{"compound": "monoclinic Na₂BaAs₄", "space_group": "C2/c", "method": "r²SCAN+rVV10 shifted to the HSE06 gap", "refractive index at 589 nm (along b)": 3.03, "refractive index at 589 nm (at 36° from a)": 3.38, "refractive index at 589 nm (at 21° from c)": 4.43}
{"compound": "monoclinic Na₂Co₂(C₂O₄)₃·2H₂O", "space_group": "P2₁/c", "method": "r²SCAN+U+rVV10 shifted to the HSE06 gap", "refractive index at 589 nm (at 8° from c)": 1.53, "refractive index at 589 nm (along b)": 1.66, "refractive index at 589 nm (nearly perpendicular to the bc plane)": 1.70}
{"compound": "orthorhombic ThH₂Se", "space_group": "Pmmn", "method": "r²SCAN shifted to the HSE06 gap", "refractive index at 589 nm (along a)": 3.12, "refractive index at 589 nm (along b)": 3.13, "refractive index at 589 nm (along c)": 3.33}
{"compound": "monoclinic CH₃NH₃SnCl₃", "space_group": "Pm", "method": "r²SCAN+rVV10 shifted to the HSE06 gap", "refractive index at 589 nm (at 32° from c)": 1.97, "refractive index at 589 nm (at 23° from a)": 2.08, "refractive index at 589 nm (along b)": 2.20}
{"compound": "monoclinic Na₃Tm₂ScTe₆", "space_group": "C2/m", "method": "r²SCAN+rVV10 shifted to the HSE06 gap", "refractive index at 589 nm (perpendicular to the ab plane)": 2.72, "refractive index at 589 nm (along b)": 3.10, "refractive index at 589 nm (along a)": 3.11}
{"compound": "trigonal SrCo₂F₆", "space_group": "P3̄1m", "method": "r²SCAN+U shifted to the HSE06 gap", "refractive index at 589 nm (across c)": 1.49, "refractive index at 589 nm (along c)": 1.47}
{"compound": "monoclinic LiFe(SO₄)₂", "space_group": "P2₁", "method": "r²SCAN+U shifted to the HSE06 gap", "refractive index at 589 nm (at 16° from c)": 1.81, "refractive index at 589 nm (at 22° from a)": 1.82, "refractive index at 589 nm (along b)": 1.82}
{"compound": "monoclinic Cs₃La₂YO₆", "space_group": "C2/m", "method": "r²SCAN shifted to the HSE06 gap", "refractive index at 589 nm (perpendicular to the ab plane)": 1.91, "refractive index at 589 nm (along b)": 1.97, "refractive index at 589 nm (along a)": 1.97}
{"compound": "monoclinic LaInS₃", "space_group": "P2₁/m", "method": "r²SCAN+rVV10 shifted to the HSE06 gap", "refractive index at 589 nm (at 25° from c)": 2.49, "refractive index at 589 nm (along b)": 2.64, "refractive index at 589 nm (at 39° from a)": 2.69}
{"compound": "Sc3GaS6", "space_group": "Cmc21", "method": "r²SCAN shifted to the HSE06 gap", "refractive index at 589 nm (along a)": 2.89, "refractive index at 589 nm (along b)": 2.82, "refractive index at 589 nm (along c)": 2.85}
{"compound": "orthorhombic C₁₂H₁₆Cu₂N₈", "space_group": "Fdd2", "method": "r²SCAN+rVV10 shifted to the HSE06 gap", "refractive index at 589 nm (along a)": 1.80, "refractive index at 589 nm (along b)": 1.77, "refractive index at 589 nm (along c)": 1.67}
{"compound": "triclinic C₆H₃N₂SBr", "space_group": "P1̄", "method": "r²SCAN+rVV10 shifted to the HSE06 gap", "refractive index at 589 nm (at 18° from a)": 1.64, "refractive index at 589 nm (at 42° from b)": 2.24, "refractive index at 589 nm (at 28° from c)": 2.38}
{"compound": "BaMg2O3", "space_group": "Immm", "method": "r²SCAN shifted to the HSE06 gap", "refractive index at 589 nm (along a)": 1.87, "refractive index at 589 nm (along b)": 1.83, "refractive index at 589 nm (along c)": 1.87}
{"compound": "orthorhombic Ba₄Y₂Cu₆O₁₃", "space_group": "Fmmm", "method": "r²SCAN shifted to the HSE06 gap", "refractive index at 589 nm (along a)": 2.59, "refractive index at 589 nm (along b)": 3.40, "refractive index at 589 nm (along c)": 2.23}
{"compound": "K2U(PO4)2", "space_group": "P-3", "method": "r²SCAN+U shifted to the HSE06 gap", "refractive index at 589 nm (across c)": 1.60, "refractive index at 589 nm (along c)": 1.61}
{"compound": "tetragonal Ra₃Ti₂S₇", "space_group": "I4/mmm", "method": "r²SCAN+rVV10 shifted to the HSE06 gap", "refractive index at 589 nm (across c)": 3.62, "refractive index at 589 nm (along c)": 3.83}
{"compound": "PaOBr", "space_group": "R-3m", "method": "r²SCAN+rVV10 shifted to the HSE06 gap", "refractive index at 589 nm (across c)": 3.26, "refractive index at 589 nm (along c)": 1.78}
{"compound": "rhombohedral Rb₄La₃BiS₈", "space_group": "R3̄m", "method": "r²SCAN+rVV10 shifted to the HSE06 gap", "refractive index at 589 nm (across c)": 2.44, "refractive index at 589 nm (along c)": 2.26}
{"compound": "Cd2O(OH)2", "space_group": "P-3m1", "method": "r²SCAN+rVV10 shifted to the HSE06 gap", "refractive index at 589 nm (across c)": 2.07, "refractive index at 589 nm (along c)": 1.88}
{"compound": "Rb2MgTiS4", "space_group": "I-4", "method": "r²SCAN+rVV10 shifted to the HSE06 gap", "refractive index at 589 nm (across c)": 2.21, "refractive index at 589 nm (along c)": 2.08}
{"compound": "monoclinic HgV₄Cl₈", "space_group": "C2/m", "method": "r²SCAN+U shifted to the HSE06 gap", "refractive index at 589 nm (at 5° from c)": 1.97, "refractive index at 589 nm (nearly perpendicular to the bc plane)": 1.99, "refractive index at 589 nm (along b)": 2.07}
{"compound": "monoclinic CsSbSiS₄", "space_group": "P2₁/m", "method": "r²SCAN+rVV10 shifted to the HSE06 gap", "refractive index at 589 nm (at 3° from c)": 2.48, "refractive index at 589 nm (along b)": 2.59, "refractive index at 589 nm (nearly perpendicular to the bc plane)": 2.60}
{"compound": "orthorhombic CsNiInF₆", "space_group": "Imma", "method": "r²SCAN+U shifted to the HSE06 gap", "refractive index at 589 nm (along a)": 1.51, "refractive index at 589 nm (along b)": 1.49, "refractive index at 589 nm (along c)": 1.50}
{"compound": "monoclinic ZnP₄", "space_group": "P2₁/c", "method": "r²SCAN shifted to the HSE06 gap", "refractive index at 589 nm (at 44° from a)": 3.79, "refractive index at 589 nm (along b)": 4.04, "refractive index at 589 nm (at 34° from c)": 4.14}